Compound	Case	Method	Remark	Result
amorphous gallium-zinc oxide (1:1 Ga:Zn)	O vacancy holding one H (charge 0; as H on metal; the missing O was bonded to 1 Ga and 2 Zn; nearest metals Ga at 1.7 Å, Zn at 2.0 Å, Zn at 2.1 Å, Ga at 2.9 Å and Zn at 3.3 Å)	HSE06 on r2SCAN geometries	not checked against measurements; a learned potential made the glass; it may ionize in a larger cell; this form is never the stable one in HSE06	standard deviation of the whole ESR pattern from In, Ga and H hyperfine splittings 6.5 mT; standard deviation of the whole ESR pattern from In, Ga and H hyperfine splittings (without the nucleus that adds most) 5.1 mT; participation ratio of the spin (as a share of a cell of about 160 atoms) 0.037
amorphous InGaZnO_x (In/Ga/Zn molar ratio 2/3/1)	O vacancy with one H 2.3 Å away (charge 0; as H on metal; the missing O was bonded to 2 In and 1 Ga; the metals nearest to the vacant site are Ga at 1.7 Å, In at 1.8 Å, In at 2.5 Å, Ga at 2.9 Å and Zn at 3.1 Å)	r²SCAN	not checked against measurements; a learned potential made the glass; this form is never the stable one in HSE06	standard deviation of the whole ESR pattern from In, Ga and H hyperfine splittings 142.1 mT; standard deviation of the whole ESR pattern from In, Ga and H hyperfine splittings (without the nucleus that adds most) 49.2 mT; participation ratio of the spin (as a share of a cell of about 170 atoms) 0.059